Computed values

1. reaction Rh(EtCp)(cod)(g) + 15/2 N2H4(g) → Rh(s) + 15 HCN(g) + 18 H2(g), cod: 1,5-cyclooctadiene: RPBE//rev-vdW-DF2 (remark: this method missed its lab check, putting depositions too far uphill) electronic reaction energy 15.56 eV, reaction free energy with each gas at 1 bar (200 °C) -6.04 eV, reaction free energy with each gas at 1 bar (300 °C) -9.51 eV, reaction free energy with each gas at 1 bar (400 °C) -13.03 eV
2. reaction 15 Ni2Si(s) + Ni(iPr-dad)2(g) → Ni31Si12(s) + Si3N4(s) + 8 C(s) + 8 CH4(g), iPr-dad: 1,4-diisopropyl-1,4-diazabutadiene: RPBE//rev-vdW-DF2 (remark: this method missed its lab check, putting depositions too far uphill) electronic reaction energy -8.78 eV, reaction free energy with each gas at 1 bar (200 °C) -13.59 eV, reaction free energy with each gas at 1 bar (300 °C) -14.44 eV, reaction free energy with each gas at 1 bar (400 °C) -15.28 eV